Computed values

Calculations on cubic Ta3Os (space group Pm-3n) (under uniaxial strain of -1.5% in the [110] direction) with mBEEF yield a mean density of states in a window of roughly ±0.2 eV centred on EF of 0.558 states/eV per atom, an E_strain of 3.163 meV per atom and a longitudinal stress in uniaxial tension (+) or compression (−) of -4.058 GPa.
With PBEsol, we obtain for tetragonal TaAg2Cu (space group P4/mmm) a mean density of states in a window of roughly ±0.2 eV centred on EF of 0.543 states/eV per atom and an avg. Fermi velocity vF of 5.478 10⁵ m/s.
With PBEsol, we obtain for hexagonal CeRhIn (space group P-62m) a mean density of states in a window of roughly ±0.2 eV centred on EF of 1.574 states/eV per atom.
Calculations on perovskite LaNiO3 (space group R-3c) (under uniaxial strain of +2.4% in the [1-100] direction) with HSE06 yield a mean density of states in a window of roughly ±0.2 eV centred on EF of 0.205 states/eV per atom, an E_strain of 0.226 meV per atom and a longitudinal stress in uniaxial tension (+) or compression (−) of 2.777 GPa.